PBEsol gives orthorhombic intermetallic Co₆Zn₃Sn₂Pb (Immm) an alloy formation enthalpy from the Fm3̄m parent compounds Co₂ZnSn and Co₂ZnPb of 1.835 meV per atom, a νH of 0.399, a longitudinal sound velocity vl (polycrystalline) of 4.551 km/s, a transverse sound velocity vt of the polycrystalline aggregate of 1.870 km/s and a Debye temperature ΘD from the average sound velocity of 266.8 K.